First-principles data

We ran r2SCAN on Gd2Ni2Sn (Cmmm) and found that its Gd-site μ_spin magnitude (incl. SOC) is 7.06 Bohr magnetons.